DFT results

PtCoGeSi (space group P2_1), +2.4% [100] uniaxial strain; DFT-r2SCAN; calculated band gap: 0.0 eV
MoWS4 (space group P-6m2); rev-vdW-DF2; volume: 18 Å³ per atom